Simulation summary

formula & system & method & d(Pt–N) of the new bond in the first product [Å] & Mayer bond index for the Pt-N bond formed in the first product & first product's Hirshfeld charge on platinum [e] & r(H–O) for the bond formed in the second product [Å] & second-product Mayer bond order for the newly created H–O bond \\
\hline
gas-phase protolysis Pt(acac)2 + (CH3)2NNH2 → Pt(CH3N(CH3)NH)(acac) + Hacac & Hacac: acetylacetone (enol), acac: acetylacetonate & ωB97X-D3(BJ) & 2.00 & 1.51 & 0.24 & 1.01 & 0.86 \\